Computed values

Crystal & System & Theory & Remark & Result \\
\hline
monoclinic (P21/c) HfO2 with Sc on 3.12% of the cation sites and V on 3.12% of the cation sites & stress-free, one quasi-random Hf30ScVO64 cell & r²SCAN+rVV10 & - & mean BEC of Sc 3.99 e; mean BEC of Hf 5.17 e; mean BEC of V 5.37 e; mean BEC of O -2.57 e \\
P42/nmc-phase Hf0.5Zr0.5O2 whose cation sites are 6.25% Sc and whose anion sites are 3.12% Cl & cell and ions relaxed to zero stress, single Hf15Zr15Sc2O62Cl2 SQS cell & r²SCAN+rVV10 & the tetragonal cell is distorted, and is tetragonal only on average & mean BEC of Sc 3.83 e; mean BEC of Hf 5.24 e; mean BEC of Zr 5.33 e; mean BEC of O -2.64 e; mean BEC of Cl -1.22 e \\